[rev-vdW-DF2] Ru(cyclo[C(CHCH3)CHCHCHCHCH]) adsorbed on Ru(0001) (remark: this method missed its lab check): ΔEf (vs. Ru(s), CH4(g), H2(g)) = 6.68 eV
[HISS] interstitial O2 in a-InGaZnO4 (cooling rate 3 K/ps), relative to gas-phase O2 with the Fermi level at the bottom of the conduction band, in the configuration beside a void that for defect charge 0 is triplet O2, one oxygen atom bonded to zinc at 2.43 Å and the other to no metal (remark: a learned potential made the glass; not checked against measurements, and a related check on crystals missed; without dispersion; one site in one model): formation energy in charge state -1 = -0.25 eV, formation energy in charge state -2 = -1.17 eV
[rev-vdW-DF2] Mo(321) with adsorbed CH2C(C)O (remark: this method missed its lab check): formation energy relative to CH4(g), H2O(g) and H2(g) = 1.68 eV